r2SCAN+rVV10 gives the (0001) surface of Tl2Sb3AsO12 in P312 an E_surf of 0.2 J m⁻².

DFT-r2SCAN predicts that the (410) surface of HfSF in P213 has an E_surf of 0.1 J m⁻².